Calculated properties

hybrid DFT (HSE06) predicts that S(P) in Ga4NPAs2 [Pmm2] (substitution level 1/4) has a density of states within about 0.4 eV of the Fermi level of 0.081 states/eV per atom. DFT (r2SCAN) predicts that the (11-20) NiCu3Al6 surface [P3m1] (6.1 Å slab) has a work function of 4.67 eV. DFT-PBEsol gives the (110) TaFe surface [Pm-3m] (4.3 Å slab) a surface energy of 2.45 J/m². SCAN+rVV10 predicts that Au3Sb2 [Ibam] (remark: doubtful: it includes the strain energy of another functional's geometry) has a formation energy of -0.06 eV per atom.